First-principles data

formula; symmetry; system; functional; remark; substitution energy E_sub [eV]
A15 Mo3Sn; Pm-3n; Lu incorporated on the Mo sublattice (LuMo), 1/24 substitution; HSE06; -; 0.2
MgAg2Zn; Fm-3m; Ga incorporated on the Mg sublattice (GaMg), 1/8 substitution; PBEsol; -; 0.5
Sb2S3; P-1; Se incorporated on the S sublattice (SeS) (site 1 of 6), 1/24 substitution; r²SCAN+D3(BJ); -; 0.2
SnGe4Si; P1; As incorporated on the Sn sublattice (AsSn) (next to 2 Ge and 2 Si), 1/4 substitution; r²SCAN+rVV10+SOC; doubtful: it includes the strain energy of another functional's geometry; 0.4
Ba3Pd4Zn4; I-42m; Au incorporated on the Zn sublattice (AuZn), 1/12 substitution; PBEsol; -; -0.2
chalcopyrite AgAlTe2; -; Ga incorporated on the Al sublattice (GaAl), 1/8 substitution; mBEEF; doubtful: it includes the strain energy of another functional's geometry; 0.5
perovskite YGaO3; Pnma; Sn incorporated on the Ga sublattice (SnGa), 1/8 substitution; r²SCAN+rVV10; -; 3.7
rhombohedral ScCuO2; -; La incorporated on the Sc sublattice (LaSc), 1/13 substitution; r²SCAN+rVV10; -; 1.5
stannite-type Cu2HgGeS4; -; Br incorporated on the S sublattice (BrS), 1/16 substitution; r²SCAN+D3(BJ)-ATM; -; 1.1
Ti5V7; P-3m1; Ta incorporated on the Ti sublattice (Ta_{Ti}) (next to 6 V), 1/15 substitution; r2SCAN; -; -0.4
SrNbNO2; P4mm; La incorporated on the Sr sublattice (LaSr), 1/8 substitution; PET-OMAD-S (machine-learned potential); -; 0.8
MgIr4Zn2Ga; P4/mmm; Ge substituting for Ga, 1 in 4; r2SCAN; -; 0.0
D019 MoIr3; -; Y incorporated on the Mo sublattice (YMo), 1/6 substitution; PET-OMAD-S (machine-learned potential); -; -0.4
PdGeS; Pca21; Tl incorporated on the Ge sublattice (TlGe), 1/8 substitution; PBEsol; -; 1.5
CaBiO2I; I4mm; In incorporated on the Ca sublattice (InCa), 1/5 substitution; PBEsol; -; 4.4
Cr3Si-type V3Ge; -; Pd incorporated on the Ge sublattice (Pd_{Ge}), 1/8 substitution; optPBE-vdW; doubtful: it includes the strain energy of another functional's geometry; 0.6